We ran PET-OMat-S (machine-learned potential) on InGaAlP3 (No. 8) (under biaxial strain of -0.75% in the (100) plane) and found that its E(ε) − E(0) is 1.156 meV atom⁻¹ and its half-trace of the in-plane stress tensor (compression negative) is -1.112 GPa. When MgMn2Se4 (Fd-3m) is calculated with r2SCAN+rVV10, the magnetization M is 1.1 μB/atom. When Sc2LaAlO6 (No. 146) is calculated with revTPSS, the computed bandgap energy is 4.3 eV. When B2 AuMg (No. 221) is calculated with DFT-LDA, the density of electronic states g(E) within roughly 0.2 eV on either side of the Fermi level is 0.265 states/eV per atom and the Fermi velocity averaged over the Fermi surface is 13.12 10⁵ m/s. We ran PET-OMat-S (machine-learned potential) on Ni2Bi3 (No. 164) and found that its elastic modulus C44 is 17.91 GPa, its Hill-averaged Poisson ratio is 0.427, its polycrystalline longitudinal sound velocity is 2.628 km s⁻¹, its S-wave velocity of the polycrystalline material is 0.940 km s⁻¹ and its θ_D from the mean sound velocity is 111.7 K. We ran r2SCAN meta-GGA on ordered Ge0.125Si0.875C (No. 156) (+2% strain applied along the [0001] axis) and found that its avg. transverse strain ε_T is -0.149 %. When Ge3Si7 (R3m) (-1.6% biaxial strain in the (010) plane) is calculated with DFT (PBEsol), the average volume per atom is 20 A^3/atom. When MgLaYO4 (No. 107) is calculated with GW (G₀W₀@PBE), the computed lowest direct band-gap energy E_dir is 4.425 eV.